First-principles data

aqueous [SnF6]²⁻, octahedral, singlet by B3LYP-D4/C-PCM with no outer waters => ZPVE 27.9 kJ mol⁻¹, Sn–L sym. str. harmonic freq. 528 cm-1, number of atoms directly bonded to the tin atom 6
aqueous [Cu(C3H3N2)2]⁻, linear, singlet, ligand bound by 2 ring N; ligand, in any protonation state: pyrazole by B3LYP-D4/C-PCM with no outer waters => ZPVE 313.9 kJ mol⁻¹, number of atoms directly bonded to the copper atom 2
aqueous [ZrCl6]²⁻, octahedral, singlet by B3LYP-D4/C-PCM with no outer waters => ZPVE 15.8 kJ mol⁻¹, Zr–L sym. str. harmonic freq. 305 cm-1, number of atoms directly bonded to the zirconium atom 6
SO₄²⁻ in water, singlet; ligand, in any protonation state: sulfate by B3LYP-D4/C-PCM with no outer waters => ZPVE 39.5 kJ mol⁻¹
[ZrF₆]²⁻ in aqueous solution, oct., spin mult. 1 by B3LYP-D4/C-PCM with no outer waters => ZPVE 25.5 kJ mol⁻¹, Zr–L sym. str. harmonic freq. 545 cm-1, number of atoms directly bonded to the zirconium atom 6
[TiF₆]²⁻ in aqueous solution, oct., spin mult. 1 by B3LYP-D4/C-PCM with no outer waters => ZPVE 29.7 kJ mol⁻¹, Ti–L sym. str. harmonic freq. 573 cm-1, number of atoms directly bonded to the titanium atom 6